DFT results

Within LDA, CsCl-type MgAu is found to have a bulk elastic modulus of 103 GPa.
orthorhombic In₂Ga₂PBi₃ (Pmm2, orthorhombic) was studied in PET-MAD-S 1.6 (machine-learned potential), where its bulk elastic modulus equals 42 GPa.